Within hybrid DFT (HSE06), the point defect Te_Bi in K4ZnBi2 (C222_1, no. 20) (1/8 substitution) (remark: doubtful: it includes the strain energy of another functional's geometry) is found to have an energy of substitution of -0.67 eV.
Within PET-OMat-S+D3(BJ) (machine-learned potential), Sb substituting for Sn in RbSn2Cl5 (Fmmm) (1 in 8) is found to have an energy of substitution of 1.92 eV.
Within DFT (PBEsol), the point defect Nb_Sc (9-fold site) in Sc5Si2Sb (Fmmm, no. 69) (1/20 substitution) is found to have an energy of substitution of 0.61 eV.
The point defect P_S in Y4SeS2 (R-3m, no. 166) (1/8 substitution) was studied in PET-OMat-S (machine-learned potential), where its energy of substitution equals 0.55 eV.
The point defect Re_Si in wurtzite-derived beryllium silicon nitride (1/8 substitution) was studied in hybrid DFT (HSE06) (remark: doubtful: two programs disagree under PBEsol), where its energy of substitution equals 6.67 eV.
Within GAM, the point defect Si_Sb in SrMn2Sb2 (P-3m1, no. 164) (1/12 substitution) (remark: doubtful: it includes the strain energy of another functional's geometry) is found to have an energy of substitution of 1.04 eV.
Within DFT (r2SCAN), the point defect Zn_Sn in AuIn3SnSb (Pmm2, no. 25) (1/4 substitution) is found to have an energy of substitution of -0.32 eV.
Within hybrid DFT (HSE06), the point defect Bi_Pt in a sheet of HfSnPtS6 (1/4 substitution) is found to have an energy of substitution of 1.64 eV.
Within DFT (r2SCAN), the point defect Pd_Ir in La2Ir3Ga (R-3m, no. 166) (1/12 substitution) is found to have an energy of substitution of -0.16 eV.
The point defect Br_Se (next to 3 Cd and 1 Hg) in Cd2Hg2SSe3 (R3m, no. 160) (1/12 substitution) was studied in hybrid DFT (HSE06) (remark: doubtful: it includes the strain energy of another functional's geometry), where its energy of substitution equals 0.35 eV.
Within MACE-MPA-0 (machine-learned potential), Nb substituting for Mo in W2MoTe6 (P-6m2) (1 in 4) (remark: doubtful: it includes the strain energy of another functional's geometry) is found to have an energy of substitution of -0.26 eV.
The point defect S_I in a sheet of Ca2MnI6 (1/24 substitution) was studied in r2SCAN+rVV10 (remark: doubtful: it includes the strain energy of another functional's geometry), where its energy of substitution equals 1.41 eV.
Within OFR2, the point defect Sn_In (site 2 of 3) in indium monotelluride (InTe) (C2/m, no. 12) (1/18 substitution) (remark: doubtful: it includes the strain energy of another functional's geometry) is found to have an energy of substitution of 0.94 eV.
Within DFT (r2SCAN), the point defect Cl_O (next to 4 Ca) in Ca2Ru2O7 (I4_1/amd, no. 141) (1/28 substitution) (remark: doubtful) is found to have an energy of substitution of 0.69 eV.
Within rSCAN, the point defect Pb_Al (site 3 of 3) in CuAl5 (P-3m1, no. 164) (1/20 substitution) (remark: doubtful: it includes the strain energy of another functional's geometry) is found to have an energy of substitution of 1.95 eV.
Within MACE-MPA-0 (machine-learned potential), Al substituting for Ni in Ti2NiB2 (P4/mbm) (1 in 8) is found to have an energy of substitution of 0.18 eV.
The point defect Si_Sb (site 3 of 4) in GaAl4AsSb4 (R3m, no. 160) (1/28 substitution) was studied in DFT (PBEsol) (remark: doubtful), where its energy of substitution equals 1.00 eV.
Within AM05, the point defect Ta_Nb in L10 NbIr (1/16 substitution) (remark: doubtful: it includes the strain energy of another functional's geometry) is found to have an energy of substitution of -0.12 eV.
Within OFR2, Sn substituting for Co in PtCoO2 (R-3m) (1 in 7) (remark: doubtful: it includes the strain energy of another functional's geometry) is found to have an energy of substitution of 1.40 eV.
Within DFT (r2SCAN), the point defect Sc_Yb in C15 YbIr2 (1/8 substitution) is found to have an energy of substitution of -0.31 eV.
Within DFT (r2SCAN), the point defect Na_Zr in ZrTa3Nb4 (P4/mmm, no. 123) (1/4 substitution) (remark: doubtful) is found to have an energy of substitution of 2.61 eV.
The point defect La_Hf in hafnium trisulfide (HfS3) (P2_1/m, no. 11) (1/8 substitution) was studied in HSE06+D3(BJ) (remark: doubtful: it includes the strain energy of another functional's geometry), where its energy of substitution equals 0.70 eV.
Within DFT (PBEsol), the point defect Mg_Hg in RhHg2 (P4/mmm, no. 123) (1/16 substitution) is found to have an energy of substitution of -0.68 eV.
Within MACE-MPA-0 (machine-learned potential), the point defect P_As in In2Ga5As2Sb5 (Imm2, no. 44) (1/4 substitution) is found to have an energy of substitution of -0.01 eV.
Within OFR2, the point defect Cd_Mo in Mo3Al2C (P4_132, no. 213) (1/12 substitution) (remark: doubtful: it includes the strain energy of another functional's geometry) is found to have an energy of substitution of 2.02 eV.
Within SevenNet-0 (machine-learned potential), the point defect Ga_Zn (6-fold site) in Cu2ZnO4 (R3m, no. 160) (1/4 substitution) is found to have an energy of substitution of -2.09 eV.
Within DFT (r2SCAN), Fe substituting for Cu (site 2 of 2) in BaCu3O4 (Cmmm) (1 in 12) (remark: doubtful: it includes the strain energy of another functional's geometry) is found to have an energy of substitution of -2.41 eV.
The point defect B_C (site 2 of 2) in CsCaCO3F (P-62m, no. 189) (1/6 substitution) was studied in DFT (r2SCAN), where its energy of substitution equals -0.23 eV.
Within r2SCAN+D3(BJ)-ATM, the point defect Bi_Sc in rock-salt scandium monosulfide (1/27 substitution) (remark: doubtful) is found to have an energy of substitution of 5.37 eV.
Within DFT (PBEsol), Pd substituting for Au (site 2 of 4) in Au9AgIn2 (P4/mmm) (1 in 18) (remark: doubtful) is found to have an energy of substitution of -0.74 eV.
The point defect Cd_V in D022 vanadium trialuminide (1/9 substitution) was studied in PET-OMAD-S (machine-learned potential), where its energy of substitution equals 2.16 eV.
The point defect Au_Pd (next to 4 Pd and 8 Pt) in IrPt4Pd3 (C2/m, no. 12) (1/12 substitution) was studied in DFT (PBEsol), where its energy of substitution equals 0.22 eV.